Calculated properties

| Crystal | Symmetry | Case | Functional | V/N [A^3/atom] |
|---|---|---|---|---|
| Tl3ClBr2 | P-3m1 | - | PBEsol | 34 |
| CaMgO4 | #14 | P-1 chemical order, 67% hetero-pairs | HSE06 | 11 |